First-principles data

rev-vdW-DF2 run on reaction AlH2(dmap)* → AlH2* + dmap* on Al/Cu-terminated η2-CuAl(001) (axes b < c < a), dmap: 1-dimethylamino-2-propoxide (remark: this method missed its lab check) finished: activation barrier relative to the adsorbed reactant = 1.77 eV, ETS relative to the gas-phase reactant = -0.89 eV
r2SCAN+rVV10//rev-vdW-DF2 run on bond-breaking step CH3CH2I* → CH3CHI* + H* on iodine-precovered molybdenum (110), 5.3 I nm⁻², slab area 1.12 × 10⁻¹⁴ cm² per cell (remark: the same calculation in rev-vdW-DF2 missed its lab check on clean surfaces' barriers; the barrier may be too high, as the path starts above the reactants' lowest state; the layer rearranges into a higher form than its reference, and a lower one may exist) finished: activation barrier relative to the adsorbed reactant = 1.24 eV, ETS relative to the gas-phase reactant = 0.34 eV
optB88-vdW//rev-vdW-DF2 run on splitting of surface-bound Mo(NH3)(CO)4 into surface-bound Mo(NH2)(CO)4 and one hydrogen adatom on the (001) face of beta-Mo2N terminated by molybdenum and nitrogen (remark: the same calculation in rev-vdW-DF2 missed its lab check) finished: activation barrier relative to the adsorbed reactant = 1.11 eV
RPBE//rev-vdW-DF2 run on surface reaction CH2NC_ads → CHNC_ads + H_ads on RuAl(110), Al/Ru termination (remark: the barrier may be far too high, as the path may not begin at the reactant's lowest pose) finished: activation barrier relative to the adsorbed reactant = 0.70 eV
optB88-vdW//rev-vdW-DF2 run on reaction Rh(acac)(cod)* → Rh(cod)* + acac* on Rh(211) precovered with 5.6 CH3 per nm², 1.78 nm² cell, acac: acetylacetonate, cod: 1,5-cyclooctadiene (remark: the same calculation in rev-vdW-DF2 missed its lab check on clean surfaces' barriers; the barrier may be too high, as the path starts above the reactants' lowest state; DFT didn't follow the whole path) finished: activation barrier relative to the adsorbed reactant = 0.22 eV, ETS relative to the gas-phase reactant = -0.89 eV
RPBE//rev-vdW-DF2 run on fragmentation of surface-bound Al(CH3CH(CH2)CH3)(CH2CHCH2) into Al(CH2CHCH2) and CH3CH(CH2)CH3 adsorbates on the aluminum-terminated (10-11) facet of Ni2Al3 finished: activation barrier relative to the adsorbed reactant = 0.82 eV
optB88-vdW//rev-vdW-DF2 run on surface reaction CO2(a) → CO(a) + O(a) on Ir(211) at a pre-existing CO coverage of 7.3 nm⁻², slab area 1.09 × 10⁻¹⁴ cm² per cell (remark: the same calculation in rev-vdW-DF2 missed its lab check on clean surfaces' barriers; the layer rearranges into a lower form than its reference; the layer has a lower arrangement that the search missed; the barrier may be too high, as the path starts above the reactants' lowest state; counts from the reactant's rearranged layer) finished: activation barrier relative to the adsorbed reactant = 0.85 eV
RPBE//rev-vdW-DF2 run on the reaction cyclo[CH2CH2CH2CH2CH2]* → cyclo[CH2CH2CH2CH2CH]* + H* on Co/Si-terminated CoSi2(110) (remark: the reactant is unbound in this method, so this means little) finished: activation barrier relative to the adsorbed reactant = 1.20 eV
rev-vdW-DF2 run on Al(C2H5)3I* → Al(C2H5)3* + I* on Al/Cu-terminated θ-CuAl2(101) (remark: this method missed its lab check; only an estimate, as no saddle converged) finished: activation barrier relative to the adsorbed reactant = 0.19 eV
RPBE//rev-vdW-DF2 run on reaction Si3H8* → SiH3SiH2* + SiH3* on Co/Si-terminated CoSi(100) precovered with 4.3 PF3 per nm², slab area 1.17 × 10⁻¹⁴ cm² per cell (remark: only an estimate, as no saddle converged) finished: activation barrier relative to the adsorbed reactant = 1.68 eV, ETS − E(separately adsorbed products) = 1.50 eV, ETS relative to the gas-phase reactant = 1.76 eV, difference in gas-referenced transition-state energy between the covered and clean surfaces (covered − clean) = 3.42 eV
optB88-vdW//rev-vdW-DF2 run on the reaction HCOO* → HCO* + O* on Pt(111) (remark: the same calculation in rev-vdW-DF2 missed its lab check) finished: activation barrier relative to the adsorbed reactant = 1.59 eV
r2SCAN+rVV10//rev-vdW-DF2 run on CH3CH(CH3)OH* → CH3C(CH3)OH* + H* on Ru(0001) with 2.9 trimethylenemethane units per nm² preadsorbed, 1.02 nm² cell, tmm: trimethylenemethane (remark: the same calculation in rev-vdW-DF2 missed its lab check on clean surfaces' barriers) finished: activation barrier relative to the adsorbed reactant = 1.13 eV, ETS relative to the gas-phase reactant = 0.73 eV
r2SCAN+rVV10//rev-vdW-DF2 run on reaction Ti(C6H6)2* → Ti(C6H6)* + C6H6* on Si-terminated C54-TiSi2(111) precovered with 8.8 Cl per nm², slab area 1.82 × 10⁻¹⁴ cm² per cell (remark: the same calculation in rev-vdW-DF2 missed its lab check on clean surfaces' barriers; the surface itself rearranges; an adsorbed state may be short-lived; the layer has a lower arrangement that the search missed; the barrier may be far too high, as the path may not begin at the reactant's lowest pose; the layer rearranges into a higher form than its reference, and a lower one may exist; may include a further rebuilding of the surface; DFT didn't follow the whole path) finished: activation barrier relative to the adsorbed reactant = 0.29 eV
r2SCAN+rVV10//rev-vdW-DF2 run on I transfer from adsorbed SiHI3 to the Mo/Si-terminated tetragonal MoSi2(110) surface to give SiHI2* and I* (remark: the same calculation in rev-vdW-DF2 missed its lab check; it probably has a faster way to split; further bonds break past the saddle) finished: activation barrier relative to the adsorbed reactant = 0.31 eV, ETS relative to the gas-phase reactant = -2.68 eV
RPBE//rev-vdW-DF2 run on *CH3CCHCCH3 → *CH3CCHCCH2 + *H on NiAl(100) (Al-terminated) finished: activation barrier relative to the adsorbed reactant = 1.31 eV
RPBE//rev-vdW-DF2 run on reaction NiCp2* → Ni(Cp)* + (Cp)* on Ni/Si-terminated NiSi(111) precovered with 5.2 Cl per nm², slab area 1.54 × 10⁻¹⁴ cm² per cell (remark: the layer rearranges into a higher form than its reference, and a lower one may exist; the search may have missed a lower arrangement of the layer; DFT didn't follow the whole path; the reactant is unbound in this method, so this means little) finished: activation barrier relative to the adsorbed reactant = 2.36 eV
optB88-vdW//rev-vdW-DF2 run on SiH2Br* dissociation to SiH2* + Br* over Si-terminated HfSi(210) (lattice constants b < c < a) (remark: the same calculation in rev-vdW-DF2 missed its lab check) finished: activation barrier relative to the adsorbed reactant = 0.38 eV
optB88-vdW//rev-vdW-DF2 run on reaction C2H2* → 2 CH* on Ru/Si-terminated CsCl-type RuSi(110) precovered with 14.4 Si per nm², slab area 0.97 × 10⁻¹⁴ cm² per cell (remark: the same calculation in rev-vdW-DF2 missed its lab check on clean surfaces' barriers; the surface itself rearranges; an adsorbed state may be short-lived; the barrier may be too high, as the path starts above the reactants' lowest state) finished: activation barrier relative to the adsorbed reactant = 2.00 eV, ETS − E(separately adsorbed products) = 3.32 eV
optB88-vdW//rev-vdW-DF2 run on reaction AlH2(MeCp)* → AlH(MeCp)* + H* on Al-terminated D023-ZrAl3(110) (remark: the same calculation in rev-vdW-DF2 missed its lab check) finished: activation barrier relative to the adsorbed reactant = 0.43 eV, ETS relative to the gas-phase reactant = -2.13 eV